First-principles data

rMS-RPBEl run on AsFrSe3 (P2_1, no. 4) finished: hole mass (harmonic mean over directions) = 2.095 m_e
rVV10 run on P2S3 (Pmn2_1, no. 31) finished: hole mass (harmonic mean over directions) = 1.485 m_e
PBEsol+D3(BJ) run on Li3O2PS2 (Fmm2, no. 42) finished: hole mass (harmonic mean over directions) = 1.198 m_e
HLE16 run on Al2S3 (Cm) finished: hole mass (harmonic mean over directions) = 1.579 m_e
DFT (r2SCAN) run on Na5HCl4 (C2/m) (remark: doubtful) finished: hole mass (harmonic mean over directions) = 4.664 m_e
DFT (PBEsol) run on Br4I2K2Te (C2/m, no. 12) finished: hole mass (harmonic mean over directions) = 1.025 m_e, shear modulus (Hill average) = 3.30 GPa, Young's modulus (Hill average) = 8.99 GPa, Poisson's ratio (Hill average) = 0.363, longitudinal speed of sound in a polycrystal = 1.964 km/s
DFT (PBEsol) run on ordered In0.6Al0.4P (C2, no. 5) finished: hole mass (harmonic mean over directions) = 0.238 m_e, shear modulus (Hill average) = 37.47 GPa, Young's modulus (Hill average) = 96.43 GPa, Poisson's ratio (Hill average) = 0.287, Vickers hardness (empirical estimate) = 5.658 GPa
AM05 run on GaO7ScSi2 (C2, no. 5) finished: hole mass (harmonic mean over directions) = 2.081 m_e
DFT (r2SCAN) run on ordered Sn0.2Ge0.4Si0.4 (P1, no. 1) finished: hole mass (harmonic mean over directions) = 0.117 m_e, energy of mixing from Ge3Si2 and Sn3Si2 in the Imm2 structure = 24.55 meV/atom
GLLB-SC run on Mg5S4Se2Sr (C2, no. 5) finished: hole mass (harmonic mean over directions) = 0.595 m_e
r²SCAN+rVV10 run on ordered GeS0.25Se0.75 (Cmc2_1, no. 36), 2D sheet, 1 layer (remark: doubtful: it relaxed to a cell whose proportions differ from the given one's by over 8%) finished: hole mass (harmonic mean over directions) = 0.292 m_e
DFT (r2SCAN) run on Fr2NaAgS2 (C2/m) finished: hole mass (harmonic mean over directions) = 1.250 m_e, energy of mixing from FrAgS and FrNaS in the Cmcm structure = -10.62 meV/atom
r²SCAN+D3(BJ) run on BiCuO2 (C2/m, no. 12) (remark: doubtful) finished: hole mass (harmonic mean over directions) = 2.128 m_e
DFT (LDA) run on Cl2KTl (R3m, no. 160) (remark: doubtful) finished: hole mass (harmonic mean over directions) = 1.494 m_e
DFT (r2SCAN) run on KNaLiAu3P2 (R3m) finished: hole mass (harmonic mean over directions) = 0.227 m_e, highest zone-centre vibration of the computed cell = 368.4 cm⁻¹
HSE06+D3 run on C2F6MgO6S2 (R-3, no. 148), 2D sheet, 2 layers (remark: doubtful) finished: hole mass (harmonic mean over directions) = 6.542 m_e